## Ba₂Ta₅Nb₃O₁₂ (barium tantalum niobium oxide) in Fmmm
TM results
remark: doubtful: it includes the strain energy of another functional's geometry
E_mix (ref. BaNb₄O₆ and BaTa₄O₆, both P4/mmm): -4.736 meV/atom